[HISS] PtSbAs (001) [P21/c], 9.4 Å thin film: density of states within about 0.2 eV of the Fermi level = 0.167 states/eV per atom
[PBEsol] MoCo2Ni (100) [I-4m2], 5.3 Å thin film: density of states within about 0.2 eV of the Fermi level = 1.406 states/eV per atom, spin polarisation near the Fermi level = -31.89 %, largest spin moment on one atom = 1.480 μB
[PBEsol] CaLaO4 (010) [Cm], 4.0 Å thin film: density of states within about 0.2 eV of the Fermi level = 1.041 states/eV per atom
[r2SCAN] Cu3SbTe4 [I-42m]: density of states within about 0.2 eV of the Fermi level = 0.297 states/eV per atom
[HSE03] Ir3Pt [R-3m], (11-20) surface, 4.1 Å film: density of states within about 0.2 eV of the Fermi level = 1.244 states/eV per atom
[r²SCAN+D3(BJ)-ATM] YIr2P2 (100) [P4/nmm], 8.2 Å thin film: density of states within about 0.2 eV of the Fermi level = 0.381 states/eV per atom
[PBEsol] CoNi4 [I4/m]: density of states within about 0.2 eV of the Fermi level = 1.313 states/eV per atom, spin polarisation near the Fermi level = -73.82 %, shear modulus (Hill average) = 116.5 GPa, Young's modulus (Hill average) = 299.6 GPa, elastic constant C11 = 361.5 GPa, elastic constant C12 = 153.7 GPa
[r²SCAN+SOC] LaPtAuSi2 [P4/nmm]: density of states within about 0.2 eV of the Fermi level = 0.306 states/eV per atom
[HSE06] Ag8Ge, (100)-oriented slab, around 9 Å in thickness: density of states within about 0.2 eV of the Fermi level = 0.256 states/eV per atom
[LDA] Cs2VCl4Br2 [I4/mmm]: density of states within about 0.2 eV of the Fermi level = 0.830 states/eV per atom, spin polarisation near the Fermi level = 100 %, largest spin moment on one atom = 0.914 μB
[HISS] Sc6ZnSe5 (010) [C2/m], 5.7 Å thin film: density of states within about 0.2 eV of the Fermi level = 0.432 states/eV per atom
[r2SCAN] NbW (110) [Amm2], 7.8 Å thin film: density of states within about 0.2 eV of the Fermi level = 0.875 states/eV per atom
[PBEsol] Sc2S (10-10) [P63/mmc], 8.9 Å thin film: density of states within about 0.2 eV of the Fermi level = 1.210 states/eV per atom
[r2SCAN] ZrPtGe [Pnma], (001) surface, 15.3 Å film: density of states within about 0.2 eV of the Fermi level = 0.383 states/eV per atom
[HSE12] In3Ga2Te5 (110) [I4/mmm], 9.1 Å thin film (remark: doubtful): density of states within about 0.2 eV of the Fermi level = 0.319 states/eV per atom
[HSE03] Co3Ga2 (110) [P4/mmm], 5.9 Å thin film (remark: doubtful: the cells may be in different spin or electronic states, so their differences needn't come from the stated change): density of states within about 0.2 eV of the Fermi level = 0.240 states/eV per atom, spin polarisation near the Fermi level = 7.89 %, largest spin moment on one atom = 2.111 μB